DFT results

Task: estimate the PET-MAD-S 1.6 (machine-learned potential) result for PtNi3Si4 in R3 (+0.8% uniaxial strain along [0001]).
Answer: atomic volume 12.1 Å3/atom

Task: estimate the GW (G₀W₀@PBE) result for beta-GaS ((0001) biaxial strain, ε = -1.5%).
Answer: theoretical bandgap energy 2.47 eV
In the lab, unstrained GaS (P63/mmc) shows a band gap of 2.5 eV.

Q: What does vdW-DF give for BaPbZr2O6 in #25 ((001) biaxial strain, ε = +3%)?
A: The strain-induced change in total energy is 20.82 meV per atom and the ⟨σ∥⟩ (tension positive) is 6.747 GPa.

Q: What does SevenNet-0 (machine-learned potential) give for SnTi3S8 in P-4?
A: The softest optical mode frequency at q = 0 (negative if unstable) is 32.91 cm⁻¹.